Simulation summary

[rev-vdW-DF2] single Na atom adsorbed on the bare (-111) surface of monoclinic ZrO2 (remark: the same calculation in r2SCAN+rVV10 missed its lab check on metal adatoms): adatom adsorption energy, E_ads = E(slab+atom) − E(slab) − E(atom) = -0.888 eV
[B2GP-PLYP-D3(BJ)//ωB97X-D3(BJ)] gas-phase dissociation SeMe(NiPr2) → Se(NiPr2) + CH3 (remark: not checked against measurements): bond dissociation energy at 0 K = 2.01 eV
[rev-vdW-DF2] the reaction Ti(C6H6)2* → Ti(C6H6)* + C6H6* on Si-terminated C54-TiSi2(111) precovered with 8.8 Si per nm², 1.82 nm² cell (remark: this method missed its lab check on clean surfaces' barriers; the search may have missed a lower arrangement of the layer; DFT didn't follow the whole path): E_a from the adsorbed reactant = 0.95 eV, energy of the activated complex relative to the reactant in the gas phase = -1.06 eV
[harmonic transition-state theory on optB88-vdW//rev-vdW-DF2] Cu–CH3N(CH3)CH2C(CH3)O bond scission in Cu(CH3N(CH3)CH2C(CH3)O)* on the Al/Cu-terminated (101) surface of θ-CuAl2, giving Cu* + CH3N(CH3)CH2C(CH3)O* (remark: the same calculation in rev-vdW-DF2 missed its lab check on barriers; the saddle has no imaginary mode on a rigid slab; the barrier may be too low, as DFT didn't follow the whole path; an earlier saddle may be higher): log10(k_f/s⁻¹) at 200 °C = 7.2, log10(k_f/s⁻¹) at 300 °C = 8.1, log10(k_f/s⁻¹) at 400 °C = 8.8, lg(k_rev/s⁻¹) at 300 °C, site-normalised, unit coverages = 6.5
[HSE06 ΔSCF] layer of (001)-oriented m-HfO2 with an amorphous SiO2 underlayer, Si atom (bonded to 1 H at 1.46 Å and 3 O at 1.60 to 1.64 Å; bonded to the added H; 1.8 Å into the amorphous SiO2 from the interface) at interstitial H (charge -1; 3.1 Å into the amorphous SiO2 from the interface) in a stack (remark: atoms' shifts narrowly missed their lab check; one small model of the interface; the frozen core made Si's shifts 12% too large in test molecules): XPS binding-energy shift of Si 2p from the same atom's defect-free value = -0.45 eV
[r²SCAN] sapphire (Al2O3), C-on-Al substitution (C_Al), net spin moment: 2 μB for charge +3, 1 μB for charge +2 (remark: one charge would lose its carrier to a band): configuration-coordinate difference ΔQ between the q = +3 and q = +2 equilibrium geometries = 1.21 amu^½ Å, maximum atomic displacement between charge states +3 and +2 = 0.10 angstrom
[HSE06 on r2SCAN geometries] amorphous In-Zn oxide (In:Zn = 1:5), O atom (bonded to 1 In and 3 Zn; 2.77 Å from the defect) at interstitial H (charge -1; as H on metal; nearest metals Zn at 1.6 Å, Zn at 1.7 Å, Zn at 2.4 Å, Zn at 2.5 Å and In at 3.1 Å) (remark: such values missed their lab check; a learned potential made the glass; usually not the lowest form at this charge): ¹⁷O quadrupole coupling C_Q (eQV_zz/h) = 3.49 MHz
[r2SCAN+rVV10//rev-vdW-DF2] Hf(NH3)I3* dissociation into HfI3* and NH3* on the Hf/N-terminated HfN(100) surface (remark: the same calculation in rev-vdW-DF2 missed its lab check): E_a from the adsorbed reactant = 0.57 eV
[harmonic transition-state theory on rev-vdW-DF2] reaction Al(CH3CH(CH2)CH3)I2* → Al(CH3CH(CH2)CH3)I* + I* on Al/Cu-terminated η2-CuAl(001) (axes b < c < a) (remark: this method missed its lab check on barriers; no saddle was found on the path): log10(k_f/s⁻¹) at 200 °C = 9.6, log10(k_f/s⁻¹) at 300 °C = 10.4, log10(k_f/s⁻¹) at 400 °C = 11.0, lg(k_rev/s⁻¹) at 300 °C, site-normalised, unit coverages = 11.8, log10 of the reactive sticking coefficient at 300 °C = 0.0
[HSE06 ΔSCF on r2SCAN+rVV10 geometries] Ta2O5 (amorphous, 4.7 surface OH per nm²), Ta atom (in Cl4Ta; bonded to 4 Cl, and to O of the surface) of the adsorbed product of the step O-H* + TaCl5 → O-TaCl4* + HCl, coverage 0.79 × 10¹⁴ cm⁻² (remark: its lab check passed, but had no case like this; one small patch, and a learned potential made the glass; the surface is metastable, as it has a lower form; the product may have lower forms; less sure for a transition metal in a compound): ΔBE(Ta 4f7/2) vs. the substrate peak = 0.23 eV
[HSE] polar Pca2₁ ZrO2 with cation-site fractions of 3.12% Si and 3.12% Sn, σ = 0, Zr30SiSnO64 SQS (one configuration), monodomain, direction 1 = longest axis, direction 3 = +P defined from the fluorite structure (remark: not checked against measurements): C44 = 81 GPa, C55 = 52 GPa, C66 = 100 GPa
[r2SCAN+rVV10] ZnTe, B-on-Te substitution (B_Te): B–Zn nearest-neighbour bond length for charge +1 = 2.11 angstrom, B off-site displacement, q = +1 = 0.68 angstrom, B–Zn nearest-neighbour bond length for charge 0 = 2.05 angstrom, B off-site displacement, q = 0 = 0.57 angstrom
[HSE06 on r2SCAN geometries] amorphous Ga-Zn oxide (Ga:Zn = 1:1), Zn atom (bonded to 4 O; 3.51 Å from the defect) at an O vacancy holding two H (charge 0; as two H on metals; the missing O was bonded to 2 Ga and 1 Zn; nearest metals Ga at 1.8 Å, Ga at 1.9 Å, Zn at 2.4 Å, Zn at 2.6 Å and Ga at 3.4 Å) (remark: such values missed their lab check; a learned potential made the glass; includes a lasting rearrangement of the glass): ⁶⁷Zn C_Q = -17.2 MHz
[r2SCAN on r2SCAN+rVV10 geometries] a free-standing (001) film of 6 cation layers cut from monoclinic (P21/c) ZrO2, 2×1 cell, bare, doped with 2 Sc for Zr and 1 O vacancy per 54 Å² cell, dopants in the middle layers (remark: not checked against measurements; the doped film is only metastable; includes a rearrangement of a face): Sc incorporation energy from bixbyite Sc2O3 with monoclinic ZrO2 formed = 0.655 eV per Sc, magnitude of the change in the vacuum-level step ΔE_vac due to doping = 0.25 eV
[r2SCAN+rVV10//rev-vdW-DF2] Ru(CO)4 on O-precovered Ru(0001) (10.1 O/nm²), 1.59 nm² surface supercell (remark: the same calculation in rev-vdW-DF2 missed its lab check on clean surfaces; a ligand is bound by another atom than usual; an adsorbed state may be short-lived; it may split as it lands; the clean surface's cell may differ in width): ΔE_ads relative to the clean surface (positive = weaker adsorption) = 1.43 eV
[RPBE//r2SCAN+rVV10] Si(111) surface with every top-layer Si capped by one OH, after 0.9 OH per nm² are exchanged for Cl, reaction OH(surface) + HCl(g) → Cl(surface) + H2O(g), surface unit cell of 1.15 nm² (remark: r2SCAN+rVV10 missed its lab check on metals): integral reaction energy at this coverage, averaged from zero coverage = -0.15 eV
[HSE06 ΔSCF on r2SCAN+rVV10 geometries] bare GaN (10-10) substrate, N atom (bonded to 2 C and Ti, and to Ga of the surface; one of 2 alike) of intact adsorbed Ti(NMe2)4, coverage 1.01 × 10¹⁴ cm⁻² (remark: not checked against measurements; partly dissociated, with a bond stretched by over 18%): N 1s CLS vs. N bonded to 2 C and Ti in gaseous tetrakis(dimethylamido)titanium(IV) = 0.69 eV
[RPBE//r2SCAN+rVV10] SiO2(101) (α-cristobalite, 4.9 single silanols/nm²), reaction O-Ta(NMe2)4* + H2O2 → O-Ta(NMe2)3(OOH)* + HNMe2 (co-reactant's ligand exchange; following O-H* + Ta(NMe2)5 → O-Ta(NMe2)4* + HNMe2; the grafted Ta is bonded to one O of the surface), 1.63 nm² surface cell (remark: r2SCAN+rVV10 missed its lab check on barriers; a lower path may exist): activation energy E_a measured from the adsorbed state = 0.51 eV, TS energy relative to isolated reactants = 0.30 eV, ΔE‡_rev (adsorbed products → TS) = 1.33 eV, overall activation energy (maximum energy increase from any state to any later state, including desorption) = 0.51 eV
[ωB97X-D3(BJ)] reactant complex of the gas-phase ligand exchange BCl3 + Si(CH3)3(N(CH3)2) → BCl2N(CH3)2 + SiCl(CH3)3, singlet state: Si-Cl internuclear distance for the bond formed in going from reactants to products = 3.29 angstrom, silicon-chlorine bond order from Mayer analysis for the bond that the reaction forms = 0.06
[r2SCAN + T-matrix and Boltzmann transport] bixbyite In2O3 [Ia-3, No. 206], interstitial Ni (Ni_i), RTA at 300 K, q = +2, S = 2/2, n_def = 1×10²⁰ cm⁻³, without phonon–carrier scattering (remark: this method missed its lab check on dopants that give free carriers; the defect's scattering is probably a little low; leaves out scattering by the defect's spin or reorientation): frequency below which phonons carry 50% of the heat = 1.3 THz, MFP below which phonons contribute 50% of the lattice thermal conductivity = 130 nm
[LAK on r2SCAN geometries] cubic SrTiO3 (Pm-3m) doped with Ta on 6.25% of the Ti sites (1.0×10²¹ cm⁻³), neutral dopants arranged periodically, fixed undoped r2SCAN cell, without spin-orbit interaction (remark: not checked against measurements; forms that distort the whole host were lower): no. of mobile electrons per dopant atom = 1
[r²SCAN] Cl in the W Σ17 (530)[001] symmetric tilt GB (bcc), area per solute atom of 0.88 nm² (remark: not checked against measurements): E(solute at its most stable site on either fracture surface) − E(solute on a substitutional site in bulk W) = -7.90 eV
[PBEsol on HSE06 geometries] InP, As-on-In substitution (As_In), charge +1, spin 1/2, about Td symmetry, nucleus: In with 4 P at 2.56 Å, 4.97 Å from the atom with the most spin, mean of 12 alike: net spin within the atom's Voronoi cell = 0.000 electrons
[GGA-PBEsol] supported W_5 cluster on bare m-WO3(001), lowest-energy structure found, unreacted with the surface (remark: the same calculation in r2SCAN+rVV10 missed its lab check; may include a change of the surface itself; includes a change of depth between the clusters; rests on an intact structure that is metastable against reacting with the surface): fragmentation energy, N → 3 + 2 atoms, both fragments adsorbed = -0.02 eV